Compound  Space group  System  Method  Remark  Result  measured
Ti<sub>2</sub>Si<sub>3</sub>C<sub>5</sub>  P3m1, trigonal  -  GGA-PBE  -  formation enthalpy -0.18 eV atom⁻¹  -
(10-10) dhcp K surface  -  16.3 Å film  GGA-PBEsol  doubtful: it includes the strain energy of another functional's geometry  surface energy σ 0.12 J m⁻²  K (bcc, Im-3m): mean surface energy 0.149 J/m²